cluster of 3 platinum atoms on an octahedrally coordinated (1T) PtSe2 monolayer, energetically preferred flat adsorption geometry
functional: r2SCAN+rVV10
r_min(Pt-Pt) within the cluster: 2.63 Å
min. distance to a surface selenium atom: 2.35 Å
Bader charge transfer from the cluster to the support (positive when the cluster loses electrons): -0.26 e
net Hirshfeld spin moment of the cluster: 0.0 μ_B
cluster adhesion energy referenced to the unrelaxed gas-phase cluster in its supported shape (positive means bound): 5.04 eV